Computed values

- rhombohedral PdRhO2 (space group R-3m), temperature: 300, mass of: Rh, mass: 58.9: Boltzmann equation in r2SCAN, with Rh's mass set to 58.9 (remark: without scattering by electrons; metallic, and in good metals electrons carry most of the heat; the lattice part leaves out scattering by electrons, so may be too high) b-direction κph at 300 K from the Peierls–Boltzmann equation at the r²SCAN level, with one element assigned a different atomic mass 87.97 W/(m·K), lattice thermal conductivity along the c axis at 300 K (BTE, r2SCAN, one element's mass modified) 88.40 W/(m·K)
- HgIn2GeAs4 (space group I-42m), temperature: 300, grain: 20, mass of: Hg, mass: 112.4: Boltzmann equation in r2SCAN+rVV10, with Hg's mass set to 112.4 (remark: without scattering by electrons; metallic, and in good metals electrons carry most of the heat; the lattice part leaves out scattering by electrons, so may be too high) b-direction κph at 300 K from the Peierls–Boltzmann equation at the r²SCAN level, with one element assigned a different atomic mass 4.28 W/(m·K), lattice thermal conductivity along the c axis at 300 K (BTE, r2SCAN, one element's mass modified) 4.49 W/(m·K), average lattice thermal conductivity at 300 K for a grain size of 20 nm (BTE, r2SCAN, atomic mass of one element modified) 1.31 W/(m·K)